Calculated properties

- tetragonal HfO2 (P42/nmc) whose cation sites are 6.25% La and 6.25% Al and whose O sites are 3.12% vacant for charge compensation, fully relaxed, single Hf28La2Al2O62 SQS: DFT-HSE06 (remark: not checked against measurements; the tetragonal cell is distorted, and is tetragonal only on average) short lattice constant of the pseudocubic cell 5.091 Å, intermediate-length cell edge in the pseudocubic setting 5.102 Å, maximum pseudocubic lattice parameter 5.163 Å
- gas-phase reaction [GaH2(OMe)]2 → 2 GaH2(OMe): ωB97M-V//PBE0-D3(BJ) (remark: not checked against measurements) enthalpy of dissociation at 298 K 186.9 kJ mol⁻¹, reaction Gibbs free energy at 298 K and 1 bar 131 kJ mol⁻¹, reaction Gibbs free energy at 500 K and 1 bar 92 kJ mol⁻¹, reaction Gibbs free energy at 700 K and 1 bar 54 kJ mol⁻¹
- the aqueous conversion of [MoO2(H2PO4)(OH)(H2O)2] (distorted octahedral, singlet, ligand bound by 1 phosphoryl O, protonated at phosphoryl O ×2) to [MoO2(H2PO4)(OH)(H2O)] (trigonal bipyramidal, singlet, ligand bound by 1 phosphoryl O, protonated at phosphoryl O ×2), balanced by liquid water; ligand, in any protonation state: phosphate: PBE0-D3(BJ)/SMD//B3LYP-D4 with no outer waters (remark: not checked against measurements) ΔG° at 25 °C -2.7 kJ mol⁻¹
- gas-phase ion-pair formation e⁻ + FeMe → Fe⁺ + CH3⁻ + e⁻: ωB97M-V//ωB97X-D3(BJ) (remark: not checked against measurements; unsure, as CCSD(T) disagrees; a ground state's spin is unsure) minimum energy thermochemically required for the reaction at 0 K 9.91 eV
- amorphous Ga-Zn-O with Ga:Zn = 5:1, Ga atom (bonded to 4 O; 3.01 Å from the defect) at interstitial H (charge -1; as a hydroxyl; nearest metals Ga at 2.3 Å, Ga at 2.4 Å, Ga at 2.4 Å, Ga at 2.9 Å and Ga at 3.0 Å): DFT-r2SCAN (remark: not checked against measurements; a learned potential made the glass; metals trap two of the electrons, and in HSE06 such forms are almost never as stable as charge +1; without the cell's charged background, about 0.2 eV higher per unit of positive charge; with the core hole its sign may differ) Ga 1s binding energy shift in the initial-state approximation, relative to the Ga mean in the pristine film -0.16 eV, Ga 1s binding energy shift in the initial-state approximation, relative to the same atom without the defect -0.13 eV
- tetragonal ZrO2 (P42/nmc) whose cation sites are 6.25% Ga and 6.25% Sc and whose O sites are 3.12% vacant for charge compensation, fully relaxed, single Zr28Ga2Sc2O62 SQS: r2SCAN+rVV10 (remark: not checked against measurements) isotropic aggregate bulk modulus, (KV + KR)/2 206 GPa, shear modulus (Voigt–Reuss–Hill average) 71 GPa
- melt-quenched amorphous InGaZnO4 (quench rate 3 K/ps), O atom (bonded to 3 In and 1 Ga; 3.07 Å from the defect) at an O vacancy holding one H (charge +1; as H on metal; the missing O was bonded to 2 In and 1 Zn; nearest metals Zn at 2.1 Å, In at 2.1 Å, In at 2.1 Å, Ga at 3.0 Å and Zn at 3.5 Å): HSE06 on r2SCAN geometries (remark: such values missed their lab check; a learned potential made the glass) oxygen-17 quadrupolar coupling C_Q 2.05 MHz
- SiHCl3* → SiCl3* + H* on Ru(0001): harmonic transition-state theory on rev-vdW-DF2 (remark: this method missed its lab check on barriers; it probably has a faster way to split; the saddle is mainly another motion than the bond's breaking) log10 of the forward rate constant in s⁻¹ at 200 °C 11.0, log10 of the forward rate constant in s⁻¹ at 300 °C 11.3, log10 of the forward rate constant in s⁻¹ at 400 °C 11.4, log10 of the reverse rate constant in s⁻¹ at 300 °C, per site at unit coverages -7.0, log10 of the reactive sticking coefficient at 300 °C -0.5
- fluorine-on-oxygen substitutional defect in amorphous indium-gallium-zinc oxide (In:Ga:Zn molar ratio of 2:1:2): HISS (remark: a learned potential made the glass; not checked against measurements; some sites trap no further electrons; some of its traps are shallow in r2SCAN, and may ionise in a larger cell) standard deviation over sites of the Fermi level at which charge states +1 and -1 have equal formation energy 0.35 eV
- the reaction CCHCO* → CCHC* + O* on Ir(211): harmonic transition-state theory on r2SCAN+rVV10//rev-vdW-DF2 (remark: the same calculation in rev-vdW-DF2 missed its lab check on barriers) log10 of the forward rate constant in s⁻¹ at 200 °C -4.6, log10 of the forward rate constant in s⁻¹ at 300 °C -1.7, log10 of the forward rate constant in s⁻¹ at 400 °C 0.4, log10 of the reverse rate constant in s⁻¹ at 300 °C, per site at unit coverages -3.4
- oxygen vacancy (V_O) close to the interface between amorphous Al2O3 and amorphous InGaZnO4, 2.5 Å into the amorphous InGaZnO4 from interface 2, total charge +2, reaction: H in the O vacancy + H on a nearby anion → the vacancy + H2: DFT-r2SCAN (remark: one path at one site in one model; an end point may not be fully relaxed; the reactants have a lower arrangement; only H's modes are counted; not checked against measurements) forward-barrier shift from zero-point motion with hydrogen -0.096 eV, ZPE correction to the forward barrier (D) -0.068 eV, ZPE(transition state) − ZPE(final state) for hydrogen 0.000 eV, ΔZPE‡_rev (D) 0.000 eV, reaction ZPE change, products minus reactants, with ¹H -0.096 eV, ZPE(final state) − ZPE(initial state), D isotope -0.068 eV
- the gas-phase dissociative electron attachment e⁻ + SnF(NH2)2 → Sn(NH2)2 + F⁻: ωB97M-V//ωB97X-D3(BJ) (remark: not checked against measurements) minimum energy thermochemically required for the reaction at 0 K -0.21 eV